Task: estimate the r2SCAN+rVV10 result for MgB4 (Pnma).
Answer: density 2.53 g/cm³, energy above competing phases -3 meV/atom and cohesive energy 5.58 eV/atom
Experiment gives it a density of 2.495 g/cm³ (pycnometry).

Task: estimate the DFT-r2SCAN result for tetragonal TlGaTe₂ (I4/mcm) (non-spin-polarized).
Answer: density 7.07 g/cm³, cohesive energy 2.41 eV/atom and states at Fermi level 0.085 per eV per atom

Task: estimate the DFT-r2SCAN result for trigonal Sc₁₅MoC₈ (P3m1).
Answer: density 3.43 g/cm³, energy above competing phases 51 meV/atom, cohesive energy 5.80 eV/atom and states at Fermi level 0.33 per eV per atom

Q: What does DFT-r2SCAN give for L21 TmPd₂In?
A: The density is 11.08 g/cm³, the energy above competing phases is -36 meV/atom and the states at Fermi level is 0.45 per eV per atom.

Task: estimate the r2SCAN+rVV10 result for tetragonal In₂SnS (I4̄2d).
Answer: density 5.16 g/cm³, energy above competing phases 80 meV/atom, cohesive energy 3.22 eV/atom and states at Fermi level 0.00 per eV per atom

Q: What does DFT-r2SCAN give for τ-MnAl (P4/mmm)?
A: The density is 4.90 g/cm³, the cohesive energy is 3.73 eV/atom and the states at Fermi level is 0.362 per eV per atom.
Experimentally, MnAl (τ (L1_0), P4/mmm) has a density of 5.2 g/cm³.

Q: What does DFT-r2SCAN give for tetragonal ScPd₅Se (P4/mmm)?
A: The density is 9.47 g/cm³, the energy above competing phases is 30 meV/atom, the cohesive energy is 4.49 eV/atom and the states at Fermi level is 0.52 per eV per atom.

Q: What does r2SCAN+rVV10 give for rhombohedral Ca₄ZnSe₅ (R3m)?
A: The density is 3.21 g/cm³, the energy above competing phases is 345 meV/atom and the cohesive energy is 4.10 eV/atom.

Q: What does r2SCAN+rVV10 give for Ta2Se3 (P21/m) (no spin)?
A: The density is 9.97 g/cm³, the cohesive energy is 5.83 eV/atom and the states at Fermi level is 0.376 per eV per atom.
In experiments on Ta2Se3 (Mo2S3 type, P21/m), the density is 10.04 g/cm³ (X-ray density, X-ray diffraction).

Task: estimate the DFT-r2SCAN result for Li2CuGa3 (P3m1).
Answer: density 5.60 g/cm³, energy above competing phases 91 meV/atom, cohesive energy 2.82 eV/atom and states at Fermi level 0.23 per eV per atom

Q: What does r2SCAN+rVV10 give for orthorhombic Cs₂AgVS₄ (Fddd)?
A: The density is 3.78 g/cm³, the energy above competing phases is -37 meV/atom and the cohesive energy is 3.90 eV/atom.

Task: estimate the DFT-r2SCAN result for hexagonal TbPdIn (P6̄2m).
Answer: density 9.67 g/cm³, energy above competing phases -39 meV/atom and states at Fermi level 0.82 per eV per atom

Task: estimate the DFT-r2SCAN result for monoclinic V₃S₄ (C2/m).
Answer: density 4.01 g/cm³, energy above competing phases -33 meV/atom, cohesive energy 4.99 eV/atom and states at Fermi level 0.07 per eV per atom

Task: estimate the r2SCAN+rVV10 result for monoclinic RuGa₁₅Ge₄Sb₈Te₄ (Cm).
Answer: density 5.60 g/cm³, energy above competing phases 107 meV/atom and cohesive energy 3.30 eV/atom

Q: What does r2SCAN+U give for orthorhombic Mn₁₆O₃₁Se (Fmm2)?
A: The density is 5.21 g/cm³, the energy above competing phases is 121 meV/atom and the states at Fermi level is 0.09 per eV per atom.

Q: What does r2SCAN+rVV10 give for orthorhombic YInTe₃ (Cmc2₁)?
A: The density is 5.41 g/cm³, the energy above competing phases is 25 meV/atom and the cohesive energy is 3.93 eV/atom.

Q: What does DFT-r2SCAN give for Sc3Ni2 (P-1)?
A: The density is 4.65 g/cm³, the energy above competing phases is 35 meV/atom, the cohesive energy is 4.63 eV/atom and the states at Fermi level is 1.10 per eV per atom.

Q: What does DFT-r2SCAN give for monoclinic Zn₃In₂F₈ (C2/m)?
A: The density is 4.24 g/cm³, the energy above competing phases is 42 meV/atom and the cohesive energy is 3.58 eV/atom.

Q: What does DFT-r2SCAN give for cubic Ca₃Cd (Pm3̄m)?
A: The density is 2.85 g/cm³, the energy above competing phases is 81 meV/atom, the cohesive energy is 1.95 eV/atom and the states at Fermi level is 0.98 per eV per atom.

Task: estimate the DFT-r2SCAN result for triclinic NbSi₇O₁₆ (P1).
Answer: density 2.37 g/cm³, energy above competing phases 83 meV/atom and cohesive energy 6.43 eV/atom

Task: estimate the DFT-r2SCAN result for trigonal Y₃Zr₂N₄ (P3̄m1).
Answer: density 6.13 g/cm³, energy above competing phases 45 meV/atom, cohesive energy 6.49 eV/atom and states at Fermi level 0.22 per eV per atom

Q: What does rev-vdW-DF2 give for monoclinic Nb₃MoSe₈ (Pm)?
A: The density is 6.52 g/cm³, the energy above competing phases is 9 meV/atom and the states at Fermi level is 0.75 per eV per atom.

Q: What does r2SCAN+rVV10 give for RbCuHfTe3 (Cmcm)?
A: The density is 6.53 g/cm³, the energy above competing phases is -13 meV/atom and the cohesive energy is 4.09 eV/atom.

Q: What does DFT-r2SCAN give for hexagonal Co₃Si (P6₃/mmc)?
A: The density is 8.03 g/cm³, the energy above competing phases is 96 meV/atom, the cohesive energy is 4.86 eV/atom and the states at Fermi level is 0.57 per eV per atom.

Q: What does DFT-r2SCAN give for triclinic Rb₂Ga₂B₂P₄O₁₆(OH)₂ (P1̄)?
A: The density is 3.59 g/cm³, the energy above competing phases is 11 meV/atom and the cohesive energy is 5.28 eV/atom.

Task: estimate the DFT-r2SCAN result for LuBiO3 (R3c).
Answer: density 9.41 g/cm³, energy above competing phases 42 meV/atom and cohesive energy 5.56 eV/atom

Q: What does DFT-r2SCAN give for rhombohedral Ba₄CoRe₂O₁₂ (R3̄m)?
A: The density is 7.46 g/cm³, the energy above competing phases is -51 meV/atom and the cohesive energy is 5.74 eV/atom.

Task: estimate the DFT-r2SCAN result for trigonal FeCu₃Al₆ (P3m1).
Answer: density 4.72 g/cm³, energy above competing phases 19 meV/atom, cohesive energy 4.02 eV/atom and states at Fermi level 0.25 per eV per atom

Task: estimate the r2SCAN+rVV10 result for chalcopyrite AgInTe₂ (non-spin-polarized).
Answer: density 5.93 g/cm³ and cohesive energy 3.03 eV/atom
Measurements on AgInTe2 (I-42d) find a cohesive energy of 2.68 eV per atom (heat of atomization). Measurements on AgInTe2 (chalcopyrite, I-42d) find a density of 6.12 g/cm³ (X-ray).

Q: What does DFT-r2SCAN give for rhombohedral Ni₃Si₄ (R3̄m)?
A: The density is 5.36 g/cm³, the energy above competing phases is 48 meV/atom, the cohesive energy is 5.04 eV/atom and the states at Fermi level is 0.30 per eV per atom.

Q: What does DFT-r2SCAN give for tetragonal Ti₃Sn₂ (P4/mbm) (non-spin-polarized)?
A: The density is 6.53 g/cm³, the cohesive energy is 4.38 eV/atom and the states at Fermi level is 0.877 per eV per atom.

Task: estimate the r2SCAN+rVV10 result for Rb2K2OCl2 (I4/mmm).
Answer: density 2.65 g/cm³, energy above competing phases 23 meV/atom and cohesive energy 3.08 eV/atom